Computed values

Q: What does rigid-ion Morse (force field) give for BaO₆SnSrZr [P4/nmm]?
A: The S-wave velocity of the polycrystalline material is 3.900 km s⁻¹ and the Debye characteristic temperature from elastic data is 533.5 K.